Formula; Theory; Remark; Ea from the adsorbed reactant [eV]; Transition-state energy referenced to the vapor-phase reactant [eV]
reaction HCl* → Cl* + H* on Ni/Si-terminated NiSi(010) (axes b < a < c); r²SCAN+rVV10//rev-vdW-DF2; the same calculation in rev-vdW-DF2 missed its lab check; 0.06; -0.22